Formula  Space group  Case  Method  Remark  Result
vacancy-compensated Sr-doped Pca2₁ ZrO$_2$, Sr on 3.12% of cation sites and vacancies on 1.56% of O sites  -  (001) film, -1% biaxial strain, Zr$_{31}$SrO$_{63}$ SQS cell, homogeneous polarization switching with polar and spacer layers interchanged  DFT-PBEsol  not checked against measurements  switching barrier E$_b$ 46.7 meV per formula unit; energy of the polarization-reversed state with respect to the starting state, for a fixed dopant arrangement 23.6 meV per formula unit; c-axis spontaneous polarization, half the polarization change on switching 52.5 μC/cm²
gas-phase dissociation Co(CO)(NO)(SMe2) → Co(CO)(NO) + Me2S  -  -  B2GP-PLYP-D3(BJ)//ωB97X-D3(BJ)  not checked against measurements  BDE at 0 K 1.36 eV
InGaZnO$_4$ in a low-density amorphous state at 5.53 g/cm³  -  In atom (with a share of the trapped electrons; neighbours O at 2.07, 2.22, 2.32, 2.58 and 2.60 Å; nearest metal Ga at 2.69 Å; 1.82 Å from the defect) at an O vacancy (charge 0; the missing O was bonded to 2 In and 1 Ga; nearest metals Ga at 1.2 Å, In at 1.8 Å, In at 2.6 Å, Ga at 3.3 Å and Zn at 3.6 Å)  r2SCAN ΔSCF  not checked against measurements; a learned potential made the glass  In 3d core-level binding energy shift relative to the In average in the defect-free film -0.47 eV
the reaction Zn(C2H5)F* → ZnF* + C2H5* on Rh(111)  -  -  optB88-vdW//rev-vdW-DF2  the same calculation in rev-vdW-DF2 missed its lab check; the saddle is mainly another motion than the bond's breaking  transition-state energy relative to the adsorbed reactant 0.28 eV; E$_a$,app (from the gas-phase reactant) -1.10 eV
solid Sn(C7H15N2O)2 (C7H15N2O has SMILES CN(C)C([O-])=NC(C)(C)C)  -  P-1 molecular crystal with 2 formula units in the primitive unit cell  r2SCAN-D4//rev-vdW-DF2  the same calculation in rev-vdW-DF2 missed its lab check on differences between like compounds; melting and decomposition are ignored; this method overstates metal-organics' vapor pressures, on average over tenfold  base-10 logarithm of the vapor pressure in Pa at 25 °C -1.0; base-10 logarithm of the vapor pressure in Pa at 75 °C 1.7; base-10 logarithm of the vapor pressure in Pa at 125 °C 3.7; base-10 logarithm of the vapor pressure in Pa at 175 °C 5.3; sublimation temperature at 1 Torr vapor pressure 357 K
a-SiO$_2$ (4.1 OH/nm²)  -  reaction O-H* + Hf(NMe2)4 → O-Hf(NMe2)3* + HNMe2 (Hf(NMe2)4 = tetrakis(dimethylamido)hafnium) at a full inhibitor layer of pivalic acid (bound by tBuCOOH + OH* → C5H9O2* + H2O; 2.8 per nm²), less one molecule per cell,, lateral cell area 1.45 nm², under 10 Pa of gas  transition-state theory on optB88-vdW//r2SCAN+rVV10  not checked against measurements; one patch of a glass that a learned potential made; the slab has a lower form; with estimated vibrations  Arrhenius activation energy for product desorption into the gas phase at 250 °C 0.66 eV; log10 of the rate coefficient for desorption of the gaseous product in s⁻¹ at 250 °C 10.5
gaseous AgF2  -  name: silver difluoride  B2GP-PLYP-D3(BJ)//ωB97X-D3(BJ)  not checked against measurements; a ground state's spin is unsure  adiabatic ionisation potential (AIP) 12.44 eV
CpMo(CO)2(allyl)/O$_3$ thermal ALD process for Mo on Mo(110)  -  doses: 10 Pa for 2 s then 100 Pa for 10 s, with 5 s purges  a mean-field microkinetic model on rev-vdW-DF2 (worse than guessing on published processes)  this model missed its lab check; the precursor already loosens a ligand as it lands; the model has no sink for the precursor's carbon, so any that stays limits growth; no sign that the precursor is stable; saturation is unsure, as dense layers rebuild the surface; rests on which adsorbates are assumed to crowd each other; the precursor may go on decomposing, so the real window may end far lower; the film may be impure  maximum ALD window temperature in a 50–400 °C scan 400 °C
dissociation of adsorbed RuCl(CO)$_2$ into adsorbed RuCl(CO) and CO on the Al-terminated RuAl(100) surface  -  -  rev-vdW-DF2  this method puts whole depositions too far uphill  reaction energy for separately adsorbed reactants and products 1.23 eV
non-crystalline HfO$_2$  -  reaction Hf-O + NH3 → Hf-NH2 + H-O of one molecule with one Hf-O bond, min. found across such bonds  r2SCAN+rVV10  this method missed its lab check on reaction energies; a learned potential made the glass; the search is unsure in glasses with a metal; the attacked bond doesn't fully break  overall reaction energy from the free gas molecule and guest-free glass to the product (negative if downhill) -0.46 eV
reaction Ru(EtCp)(dmpd)* → Ru(EtCp)* + dmpd* on Ru(0001) precovered with 7.5 O per nm²  -  1.59 nm² cell, dmpd: 2,4-dimethylpentadienyl  RPBE//rev-vdW-DF2  the path may rise further; only an estimate, as no saddle converged  E$_a$,app (from the gas-phase reactant) 2.57 eV
cubic In$_3$AlAs$_4$  P-43m  Ga$_\text{Al}$, alloy with ordered site occupancies  DD-RSH-CAM  -  sole stable charge state 0.00 e
hexagonal AlN  P6$_3$mc  PKA on the Al sublattice, B4 (wurtzite) structure, knock-on atom with 4 bonds to N, 192-atom box at 0 K, impulse about 3° from directly away from one first neighbour and 67° from directly towards a first neighbour, at 72° to the c axis, Al atom at forward distance 4.2 Å and lateral offset 1.3 Å, one simulation with 29.7 eV initial kinetic energy  DFT-r2SCAN  not checked against measurements  trajectory maximum of E$_{pot}$ − E$_{pot}$(perfect crystal) 22.97 eV
amorphous SiO$_2$ on an amorphous InGaZnO$_4$ substrate (structural model 2)  -  O atom (bonded to 1 Si at 1.62 Å and 2 In at 2.25 to 2.32 Å; 4.1 Å from the defect's centre; 0.5 Å into the amorphous InGaZnO4 from the interface) at an O vacancy with added H (charge +1; 2.8 Å into the amorphous SiO2 from the interface) in a stack  r2SCAN ΔSCF on HSE06 geometries  atoms' shifts narrowly missed their lab check; one small model of the interface; atoms move off their sites  O 1s core-level shift relative to the same atom in the defect-free structure 0.21 eV
gaseous Cd2Cl4, the dimer of CdCl2  -  from the crystal with space group R-3m, 1 formula unit per primitive cell  rev-vdW-DF2  -  total dipole moment μ$_{tot}$ 0.00 D; harmonic wavenumber of the lowest-frequency vibrational mode 21 cm^-1
an O vacancy near the interface of amorphous Al2O3 on amorphous InGaZnO4  -  0.7 Å into the amorphous InGaZnO4 from interface 2, at a site bonded to 1 Al + 1 Ga + 1 In  DFT-HSE06  one site in one model; one charge is only metastable; not converged with the cell's size; a lower structure may be missing; this method missed its lab check  E$_t$ − E$_v$ (+2/+1), a-InGaZnO$_4$ 4.18 eV; depth of the (+2/+1) defect level below the conduction band edge of amorphous InGaZnO$_4$ -1.56 eV; E$_t$ − E$_v$ (+2/+1), a-Al$_2$O$_3$ 4.06 eV; depth of the (+2/+1) defect level below the conduction band edge of amorphous Al$_2$O$_3$ 1.38 eV
B in place of one Nb atom 3.3 Å below the Si-terminated NbSi2(10-12) surface  -  B relaxes off the site  BEEF-vdW on rescaled rev-vdW-DF2 geometries  the same calculation in rev-vdW-DF2 missed its lab check on pure metals; metastable, as the impurity lies lower away from the site  ΔE for host + BH$_3$(g) → host with B in place of one Nb + 3/2 H$_2$(g) + Nb(s) 3.08 eV
substoichiometric polar Pca2_1 HfO$_2$ with uncompensated oxygen vacancies occupying 4.69% of the O sublattice  -  uniform switching with interconversion of polar and spacer layers, Hf$_{32}$O$_{61}$ supercell, no external stress  DFT-PBEsol  not checked against measurements  switching barrier E$_b$ 75.5 meV per formula unit; energy of the polarization-reversed state with respect to the starting state, for a fixed dopant arrangement 19.1 meV per formula unit; c-axis spontaneous polarization, half the polarization change on switching 55.6 μC/cm²
Ca4Pd4Si3  C2/c  r2SCAN structure, axes b < c < a  DFT-r2SCAN  -  resistivity scaling figure of merit ρλ (constant-λ approximation, from orientation-averaged σ) 29.2 ×10⁻¹⁶ Ω m²
aqueous cleavage of the Si-C bond of Si(OH)3-CH=CH2 (a cluster model of a low-k film, as made or after a plasma) by HF  -  3 additional explicit water molecules, 1 M etchant, associative mechanism  DLPNO-CCSD(T)/CBS//B3LYP-D4 plus ωB97M-V/SMD solvation  this method missed its lab check  maximum Gibbs energy rise from the reactants or any minimum to a later transition state at 25 °C 143.9 kJ mol⁻¹; log10 of the pseudo-first-order Eyring rate constant per bond in s⁻¹ at 25 °C and 1 mol/L etchant -12.4
Al2O3/SiO2 on Si(001)  -  O atom (bonded to 2 Si at 1.62 to 1.64 Å with an angle of 117°; 2.5 Å into the amorphous SiO2 from the Si/SiO2 interface at the channel's lower face) in a stack  DFT-HSE06  one small model of the interface  q_O (IAO, ground state) -0.90 e
beta-Si$_3$N$_4$  P6$_3$/m  Se$_\text{N}$, N site surrounded by 3 Si atoms averaging 1.73 Å away, m$_{tot}$(q = 0) = 1 μB, m$_{tot}$(q = -1) = 0 μB  DFT-HSE06  one charge is never the lowest (negative U); from an extrapolated curve; such barriers missed their lab check, and real ones can be far lower  classical barrier to hole trapping by the defect in charge state -1, from configuration-coordinate curves 1.39 eV
process CH$_3$C(O)OOH + GeH(GeH$_3$)$_3$ → CH$_3$COOH + GeH(GeH$_3$)$_2$(OGeH$_3$) in the aqueous phase  -  1 M in pure H2O, no dissociation, no explicit solvent waters  ωB97M-V/SMD//B3LYP-D4  checked against only a few measurements  change in Gibbs energy on reaction at 25 °C -338.7 kJ mol⁻¹; reaction energy (electronic, no ZPE or thermal corrections) -343.2 kJ mol⁻¹
Si  -  Ge$_\text{Si}$–Si$_\text{i}$, charge +2, atom: Ge with 5 Si at 2.40 to 2.80 Å, part of the defect  HSE06 ΔSCF on r2SCAN geometries  such values missed their lab check; one k-point can split like atoms by about 0.3 eV  Ge 2p BE shift referenced to the germanium-on-silicon defect with charge 0 0.85 eV